Simulation summary

nickeline (NiAs) (space group P63/mmc) | vdW-DF-C09 | density of states within about 0.4 eV of the Fermi energy: 0.597 states/eV per atom
N5 Sc4 Y1 (space group I4/m) | DFT-PBEsol | lowest ω_opt(Γ) (< 0 if imaginary): 198.4 1/cm